Calculated properties

| Compound | Symmetry | System | Theory | Remark | Result |
|---|---|---|---|---|---|
| ThBi | No. 166 | +1% uniaxial deformation along [0001] | DFT-PBEsol | - | density of states within about 0.2 eV of the Fermi energy 1.032 states/eV per atom; Fermi velocity averaged over the Fermi surface 5.672 10⁵ m/s; uniaxial stress (+ tensile, − compressive) 0.703 GPa |
| CePtZn₂ | No. 63 | - | DFT-PBEsol | doubtful: the average over energy may be far from the value at the Fermi level itself, and can even change the other way | density of states within about 0.2 eV of the Fermi energy 1.661 states/eV per atom |
| SrCd₅Bi₄ | No. 164 | - | DFT-HSE06 | - | density of states within about 0.2 eV of the Fermi energy 0.184 states/eV per atom |
| Hf₅CrCo₄ | No. 123 | - | DFT-r2SCAN | - | density of states within about 0.2 eV of the Fermi energy 0.635 states/eV per atom; spin polarization around the Fermi energy -5.28 %; maximum atom-resolved spin moment 2.151 Bohr magnetons |
| Zr₃Co₂Ga₃ | No. 189 | +2.25% shear deformation between [11̄00] and [0001] | optPBE-vdW | - | density of states within about 0.2 eV of the Fermi energy 0.580 states/eV per atom |
| Bi₂RuFeO₆ | No. 123 | - | optB86b-vdW+U+SOC | - | density of states within about 0.2 eV of the Fermi energy 0.425 states/eV per atom; maximum atom-resolved spin moment 4.344 Bohr magnetons; maximum on-site orbital magnetic moment (absolute value) 0.037 Bohr magnetons |
| Pd4SnSb | P4mm | - | DFT-PBEsol | - | density of states within about 0.2 eV of the Fermi energy 0.472 states/eV per atom |
| Mn₂Co₄AlSi | No. 166 | - | DFT-r2SCAN | - | density of states within about 0.2 eV of the Fermi energy 0.359 states/eV per atom; spin polarization around the Fermi energy 82.62 %; Voigt–Reuss–Hill shear modulus 127.6 GPa; E_Hill 320.5 GPa; elastic stiffness constant C11 417.8 GPa; elastic stiffness constant C12 134.4 GPa |
| Co₃Ni₂AgIn₂ | No. 160 | fixed Pd₃Ni₂AgIn₂ cell | r²SCAN+rVV10 | - | density of states within about 0.2 eV of the Fermi energy 0.700 states/eV per atom; spin polarization around the Fermi energy -56.57 %; maximum atom-resolved spin moment 1.921 Bohr magnetons |
| MoRu | No. 164 | - | DFT-r2SCAN | - | density of states within about 0.2 eV of the Fermi energy 0.995 states/eV per atom |
| Fe₆CSi₂ | No. 189 | non-spin-polarized | DFT-r2SCAN | - | density of states within about 0.2 eV of the Fermi energy 1.358 states/eV per atom; total energy with respect to the ferromagnetically initialised solution 565.7 meV per Fe atom |
| Cr₅Ir | No. 123 | (001) biaxial strain, ε = -1.5% | AM05 | - | density of states within about 0.2 eV of the Fermi energy 1.024 states/eV per atom |